DFT results

compound  symmetry  theory  result
YTe$_{3}$  Cmcm, No. 63  r2SCAN+rVV10  Δa/a$_{0}$ in percent at a ΔV/V$_{0}$ of 1% 0.23; relative change in lattice constant b (%) for a volume expansion of 1% 0.61; percentage change in lattice constant c for a volume change of 1% 0.15
Dy-Co-Sn compound DyCoSn2  P-1  DFT (r2SCAN)  Δa/a$_{0}$ in percent at a ΔV/V$_{0}$ of 1% 0.40; relative change in lattice constant b (%) for a volume expansion of 1% 0.50; percentage change in lattice constant c for a volume change of 1% 0.13
PtMn  P4/mmm, No. 123  DFT (r2SCAN)  Δa/a$_{0}$ in percent at a ΔV/V$_{0}$ of 1% 0.37; percentage change in lattice constant c for a volume change of 1% 0.25
MoBaF$_{6}$  P$\bar{1}$, No. 2  r2SCAN+U  Δa/a$_{0}$ in percent at a ΔV/V$_{0}$ of 1% 0.29; relative change in lattice constant b (%) for a volume expansion of 1% 0.39; percentage change in lattice constant c for a volume change of 1% 0.35
ordered MoSe$_{1.5}$S$_{0.5}$  P$\bar{6}$m2, No. 187  r2SCAN+rVV10  Δa/a$_{0}$ in percent at a ΔV/V$_{0}$ of 1% 0.13; percentage change in lattice constant c for a volume change of 1% 0.75
SrB2O4  Pbcn  DFT (r2SCAN)  Δa/a$_{0}$ in percent at a ΔV/V$_{0}$ of 1% 0.04; relative change in lattice constant b (%) for a volume expansion of 1% 0.14; percentage change in lattice constant c for a volume change of 1% 0.83
GaNiAgF$_{6}$  P$\bar{3}$1c, No. 163  r2SCAN+U  Δa/a$_{0}$ in percent at a ΔV/V$_{0}$ of 1% 0.09; percentage change in lattice constant c for a volume change of 1% 0.83
Li$_{2}$O$_{2}$  C2/m, No. 12  DFT (r2SCAN)  Δa/a$_{0}$ in percent at a ΔV/V$_{0}$ of 1% 0.38; relative change in lattice constant b (%) for a volume expansion of 1% 0.30; percentage change in lattice constant c for a volume change of 1% 0.30